First-principles data

compound	case	method	Wiberg bond order from Mg to the ligand's carbonyl O	Wiberg bond order from Mg to water
aqueous [Mg(C5H7O2)(H2O)4]⁺	octahedral, singlet, ligand bound by 2 carbonyl O; ligand, in any protonation state: acetylacetonate	ωB97M-V/SMD//B3LYP-D4 with no outer waters	0.11	0.09